Formula & Symmetry & System & Functional & Result \\
\hline
ordered Cd0.5Zn0.5O & P3m1, no. 156 & pressurized to 5 GPa & PBE+U & lowest zone-centre optic mode frequency (negative when imaginary) 61.57 cm^-1 \\
cubic ZrO2 & - & pressurized to 12 GPa & DFT (LDA) & lowest zone-centre optic mode frequency (negative when imaginary) 312.7 cm^-1 \\
ordered Al1.5Ga0.5O3 & Cm, no. 8 & biaxial ε∥ = -4.5%, (010) plane & DFT-r2SCAN & lowest zone-centre optic mode frequency (negative when imaginary) 163.7 cm^-1 \\
Li4CuF5 (lithium copper fluoride) & R-3m, no. 166 & - & PET-MAD-S 1.6 (machine-learned potential) & lowest zone-centre optic mode frequency (negative when imaginary) -68.32 cm^-1 \\
HgZnS2 & R3m & - & PET-OMat-S (machine-learned potential) & lowest zone-centre optic mode frequency (negative when imaginary) 41.51 cm^-1 \\
Pt2Ni2SiGe3 & Pm, no. 6 & - & PET-OMat-S (machine-learned potential) & lowest zone-centre optic mode frequency (negative when imaginary) 77.55 cm^-1 \\
ScTiH4 (scandium titanium hydride) & R-3m, no. 166 & - & PET-MAD-S 1.6 (machine-learned potential) & lowest zone-centre optic mode frequency (negative when imaginary) 215.0 cm^-1 \\
K2CaH2Cl2 & P4/mmm & - & PBE+D3(BJ) & lowest zone-centre optic mode frequency (negative when imaginary) 51.31 cm^-1 \\
AlB2P2Sb & P3m1, no. 156 & pressurized to 10 GPa & PET-OMat-S+D3(BJ) (machine-learned potential) & lowest zone-centre optic mode frequency (negative when imaginary) 97.70 cm^-1 \\
Ga3Al3As5Sb & P3m1 & -1% biaxial strain in the (0001) plane & DFT-PBEsol & lowest zone-centre optic mode frequency (negative when imaginary) 35.82 cm^-1 \\
tetragonal CsO2 & - & biaxial ε∥ = -2.4%, (001) plane & DFT (LDA) & lowest zone-centre optic mode frequency (negative when imaginary) 177.9 cm^-1 \\
KNaLi2Se2 & P4mm & - & DFT-PBE & lowest zone-centre optic mode frequency (negative when imaginary) 75.86 cm^-1; orientationally averaged electronic relative permittivity εr,∞ 4.314; zero-frequency electronic refractive index (directional average) 2.077; extraordinary minus ordinary refractive index -0.031 \\
Fe-Ga compound Fe3Ga & Fm-3m, no. 225 & cell parameters taken from Fe3Si & DFT-PBEsol & lowest zone-centre optic mode frequency (negative when imaginary) 241.4 cm^-1 \\
ordered Ge0.25Si0.75 & R3m, no. 160 & biaxial ε∥ = -2.4%, (0001) plane & DFT-PBEsol & lowest zone-centre optic mode frequency (negative when imaginary) 87.50 cm^-1 \\
NaPd4Sb2 & R-3m & - & SevenNet-0 (machine-learned potential) & lowest zone-centre optic mode frequency (negative when imaginary) 44.98 cm^-1 \\
ordered PtGe0.5Si0.5 & Pmc2_1, no. 26 & - & PET-OMat-S (machine-learned potential) & lowest zone-centre optic mode frequency (negative when imaginary) -32.36 cm^-1 \\
ordered CdS0.5Se0.5 & P6_3mc, no. 186 & cell parameters taken from Hg2SSe & SevenNet-l3i5 (machine-learned potential) & lowest zone-centre optic mode frequency (negative when imaginary) 30.75 cm^-1 \\
PbBi2ZrO6 (lead bismuth zirconium oxide) & Pmm2, no. 25 & - & SevenNet-0 (machine-learned potential) & lowest zone-centre optic mode frequency (negative when imaginary) -213.9 cm^-1 \\
Ru-Pt-Ni compound RuPt2Ni & P4/mmm, no. 123 & -1.2% [110] uniaxial strain & PET-OMAD-S (machine-learned potential) & lowest zone-centre optic mode frequency (negative when imaginary) 107.8 cm^-1 \\
Zn5C2Te & P-62m, no. 189 & - & MACE-MPA-0+D3(BJ) (machine-learned potential) & lowest zone-centre optic mode frequency (negative when imaginary) 36.35 cm^-1 \\
SnSiN2O & Cc, no. 9 & - & DFT-PBE & lowest zone-centre optic mode frequency (negative when imaginary) 114.3 cm^-1; orientationally averaged electronic relative permittivity εr,∞ 4.077; zero-frequency electronic refractive index (directional average) 2.019 \\
WMoSe2Te2 & P-6m2, no. 187 & - & PBE+D3(BJ) & lowest zone-centre optic mode frequency (negative when imaginary) 28.77 cm^-1 \\
CsKNiF6 (cesium potassium nickel fluoride) & F-43m, no. 216 & cell parameters taken from CsRbNiF6 & DFT-PBEsol & lowest zone-centre optic mode frequency (negative when imaginary) 46.47 cm^-1 \\
Al2NP & R3m, no. 160 & +1.5% biaxial (0001) strain at constant perpendicular cell length & DFT-PBE & lowest zone-centre optic mode frequency (negative when imaginary) 152.6 cm^-1 \\
löllingite-type RuAs2 & - & -0.75% [010] uniaxial strain & DFT-r2SCAN & lowest zone-centre optic mode frequency (negative when imaginary) 134.4 cm^-1 \\
Ba2SiN2Cl2 & C2/m & - & r2SCAN+rVV10 & lowest zone-centre optic mode frequency (negative when imaginary) 71.34 cm^-1 \\
LiCu3In2 & P-3m1 & - & PET-MAD-S 1.6 (machine-learned potential) & lowest zone-centre optic mode frequency (negative when imaginary) 41.39 cm^-1 \\
ScN (scandium nitride) & P6_3mc, no. 186 & cell parameters taken from InN & DFT-r2SCAN & lowest zone-centre optic mode frequency (negative when imaginary) 175.0 cm^-1 \\
Al3BP2As2 & Pmm2, no. 25 & - & DFT (LDA) & lowest zone-centre optic mode frequency (negative when imaginary) 75.28 cm^-1 \\
chalcopyrite CdSiAs2 & - & - & DFT-r2SCAN & lowest zone-centre optic mode frequency (negative when imaginary) 51.11 cm^-1 \\
NbSiC2 & P6_3mc, no. 186 & - & DFT-PBE & lowest zone-centre optic mode frequency (negative when imaginary) 71.08 cm^-1 \\
MoS2 (molybdenum sulfide) & - & free-standing 2D crystal & DFT-PBEsol & lowest zone-centre optic mode frequency (negative when imaginary) 286.1 cm^-1 \\